DFT results

## Al5Mo (space group R-3c), jump of one host Al atom into a neighboring Al vacancy, 2.76 Å jump with fractional vector 0.32, 0.33, -0.09, from the 12c Al site to the 18e Al site
PBEsol + a wind-force scattering model results
remark: the same calculation in r2SCAN missed its lab check; the calculated sign isn't robust; its sign is often wrong in transition metals
electron-wind parameter K = ρZ_wind for I ∥ jump vector, counted negative when the wind drives the atom along the electron flow: -3 uOhm cm

## tungsten silicide (space group I4/mmm), jump of one matrix silicon atom into an adjacent vacant silicon site, 2.58 Å jump with fractional vector 0, 0, 0.33
LAK + a wind-force scattering model results
remark: the same calculation in r2SCAN missed its lab check; the scattering model may not suit this case; its sign is often wrong in transition metals
electron-wind parameter K = ρZ_wind for I ∥ jump vector, counted negative when the wind drives the atom along the electron flow: 59 uOhm cm

## dizirconium silicide (space group I4/mcm), jump of one matrix silicon atom into an adjacent vacant silicon site, 2.65 Å jump with fractional vector 0, 0, -0.5
PBEsol + a wind-force scattering model results
remark: the same calculation in r2SCAN missed its lab check; the scattering model may not suit this case; its sign is often wrong in transition metals
electron-wind parameter K = ρZ_wind for I ∥ jump vector, counted negative when the wind drives the atom along the electron flow: 407 uOhm cm

## Rh2Si (space group Pnma), jump of one matrix rhodium atom into an adjacent vacant rhodium site, 2.81 Å jump with fractional vector 0.32, -0.5, 0.14, from the 4c Rh site whose nearest neighbor is Si at 2.39 Å to an equivalent one
LAK + a wind-force scattering model results
remark: the same calculation in r2SCAN missed its lab check; its sign is often wrong in transition metals
electron-wind parameter K = ρZ_wind for I ∥ jump vector, counted negative when the wind drives the atom along the electron flow: -171 uOhm cm